DFT results

Compound & Case & Functional & Minimum H-bond length, surface O-H···S (H···acceptor distance) [Å] & Largest adsorption-induced change in S-H bond length [Å] \\
\hline
H2S adsorbed on silanol-terminated α-cristobalite SiO2(101), 4.9 single (non-geminal) silanols per nm² & coverage 0.61 per nm², intact & r2SCAN+rVV10 & 2.38 & 0.005 \\